Calculated properties

m-ZrO₂, aluminum incorporated on the zirconium sublattice (Al(Zr)), net spin 2 μB at charge +1 and 1 μB at charge 0 by DD-r²SCAN (remark: the same atoms are lower as another defect; from an extrapolated curve; such values missed their lab check) -> reorganization energy in charge state +1, from the optimized geometry of charge state 0 1.14 eV, SHR in charge state +1, from the geometry of charge state 0 27
monoclinic HfO₂ in #14, nitrogen incorporated on the oxygen sublattice (N(O)), on the O site with 3 Hf neighbours at a mean 2.08 Å, net spin 0 μB at charge +3 and 1 μB at charge +2, in a metastable form at charge +3 by HISS (remark: one charge is never the lowest (negative U); a lower electronic state was found; such values missed their lab check) -> reorganization energy in charge state +3, from the optimized geometry of charge state +2 1.45 eV, SHR in charge state +3, from the geometry of charge state +2 39, effective phonon frequency ħΩ for charge state +3 in the +3/+2 configuration coordinate diagram 33 meV, reorganization energy in charge state +2, from the optimized geometry of charge state +3 1.64 eV, SHR in charge state +2, from the geometry of charge state +3 41, effective phonon frequency ħΩ for charge state +2 in the +3/+2 configuration coordinate diagram 36 meV